{"formula": "gaseous TaH2Cl3⁻", "case": "doublet, anion of: trichlorodihydridotantalum", "xc": "ωB97X-D3(BJ)", "minimum Cl atomic spin population (Hirshfeld)": 0.01, "maximum Hirshfeld spin population on a single Cl atom": 0.08}